Simulation summary

[HSE06 + SOC] Ag6GeO4(SO4) [I41/amd, no. 141]: intrinsic Seebeck coefficient at 600 K = -311 μV/K, intrinsic Seebeck coefficient at 900 K = -268 μV/K
[HSE06 + SOC] BaPt2P3 [P21/c, no. 14]: intrinsic Seebeck coefficient at 300 K = 203 μV/K, intrinsic Seebeck coefficient at 600 K = 88 μV/K, intrinsic Seebeck coefficient at 900 K = 36 μV/K
[r²SCAN + SOC] Ag3CuIn4Te8 [P-4] (remark: The undoped crystal's own electrons and holes change the coefficient by 10 μV/K or more up to 10¹⁸ per cm³ at 600 K and up to 10¹⁹ at 900 K, and the second set's often at heavier doping and lower temperature too. Those values, of which some even have their sign reversed, hang on the gap, and on giving electrons and holes the same relaxation time. r2SCAN usually makes a gap too narrow. HSE06 gives these bands a gap of 0.77 eV): thermoelectric power of the undoped crystal parallel to the a axis at 300 K = -456 μV/K, thermoelectric power of the undoped crystal parallel to the a axis at 600 K = -222 μV/K, thermoelectric power of the undoped crystal parallel to the a axis at 900 K = -151 μV/K, Seebeck coefficient along c at zero doping and T = 300 K = -450 μV/K, Seebeck coefficient along c at zero doping and T = 600 K = -221 μV/K, Seebeck coefficient along c at zero doping and T = 900 K = -153 μV/K
[r²SCAN + SOC] NaAlGe [P4/nmm, no. 129] (remark: The undoped crystal's own electrons and holes change the coefficient by 10 μV/K or more up to 10²⁰ per cm³ at 300 K, up to 10²¹ at 600 K and up to 10²¹ at 900 K, and the second set's often at heavier doping and lower temperature too. Those values hang on the overlap, and on giving electrons and holes the same relaxation time. r2SCAN can close a real gap. HSE06 gives these bands no gap): thermoelectric power of the undoped crystal parallel to the a axis at 300 K = 35 μV/K, thermoelectric power of the undoped crystal parallel to the a axis at 600 K = 51 μV/K, thermoelectric power of the undoped crystal parallel to the a axis at 900 K = 50 μV/K, Seebeck coefficient along c at zero doping and T = 300 K = 63 μV/K, Seebeck coefficient along c at zero doping and T = 600 K = 86 μV/K, Seebeck coefficient along c at zero doping and T = 900 K = 56 μV/K
[r²SCAN + SOC] AgBi2RhO6 [R3, no. 146] (remark: The undoped crystal's own electrons and holes change the coefficient by 10 μV/K or more up to 10¹⁹ per cm³ at 300 K, up to 10²⁰ at 600 K and up to 10²¹ at 900 K, and the second set's often at heavier doping and lower temperature too. Those values, of which some even have their sign reversed, hang on the gap, and on giving electrons and holes the same relaxation time. r2SCAN usually makes a gap too narrow. HSE06 gives these bands a gap of 0.86 eV): thermoelectric power of the undoped crystal parallel to the a axis at 300 K = -105 μV/K, thermoelectric power of the undoped crystal parallel to the a axis at 600 K = -96 μV/K, thermoelectric power of the undoped crystal parallel to the a axis at 900 K = -90 μV/K, Seebeck coefficient along c at zero doping and T = 300 K = -274 μV/K, Seebeck coefficient along c at zero doping and T = 600 K = -165 μV/K, Seebeck coefficient along c at zero doping and T = 900 K = -132 μV/K
[r²SCAN + SOC] I-Cu2WSe4 (remark: The undoped crystal's own electrons and holes change the coefficient by 10 μV/K or more up to 10¹⁸ per cm³ at 900 K, and the second set's often at heavier doping and lower temperature too. Those values hang on the gap, and on giving electrons and holes the same relaxation time. r2SCAN usually makes a gap too narrow. HSE06 gives these bands a gap of 1.89 eV): intrinsic Seebeck coefficient at 900 K = 446 μV/K
[r²SCAN + SOC] HgP2 [P63/mmc] (remark: The undoped crystal's own electrons and holes change the coefficient by 10 μV/K or more up to 10¹⁹ per cm³ at 600 K and up to 10²⁰ at 900 K, and the second set's often at heavier doping and lower temperature too. Those values, of which some even have their sign reversed, hang on the gap, and on giving electrons and holes the same relaxation time. r2SCAN usually makes a gap too narrow. HSE06 gives these bands a gap of 0.27 eV): thermoelectric power of the undoped crystal parallel to the a axis at 300 K = -278 μV/K, thermoelectric power of the undoped crystal parallel to the a axis at 600 K = -188 μV/K, thermoelectric power of the undoped crystal parallel to the a axis at 900 K = -136 μV/K, Seebeck coefficient along c at zero doping and T = 300 K = 148 μV/K, Seebeck coefficient along c at zero doping and T = 600 K = 30 μV/K, Seebeck coefficient along c at zero doping and T = 900 K = 28 μV/K
[r²SCAN + SOC] CaYBiSe4 [P2/m, no. 10]: intrinsic Seebeck coefficient at 600 K = -228 μV/K, intrinsic Seebeck coefficient at 900 K = -207 μV/K